Simulation summary

MgAg4Zn4 (I4/mmm)
functional: r²SCAN
interband ε2 (3 eV): 8.3
interband ε2 (5 eV): 2.7

ScI2 (P63mc)
functional: r²SCAN+rVV10
interband ε2 (3 eV): 0.27
interband ε2 (5 eV): 5.2